Computed values

With PET-MAD-S 1.6 (machine-learned potential), we obtain for Cl6 Ir1 Na1 Rb2 in No. 87 a formation energy per atom of -1.7 eV/atom.